1. C2 In2 Nb3 Zr1 (P3m1): r2SCAN states at the Fermi level per eV per atom of its element (Zr 4d) 0.45, states at the Fermi level per eV per atom of its element (Nb 4d) 0.56, states at the Fermi level per eV per atom of its element (In 5s) 0.009, states at the Fermi level per eV per atom of its element (In 5p) 0.15, states at the Fermi level per eV per atom of its element (C 2p) 0.059
2. Ag6 Cu1 Zn5 (Immm): r2SCAN states at the Fermi level per eV per atom of its element (Cu 3d) 0.073, states at the Fermi level per eV per atom of its element (Ag 4d) 0.039, states at the Fermi level per eV per atom of its element (Zn 3d) 0.005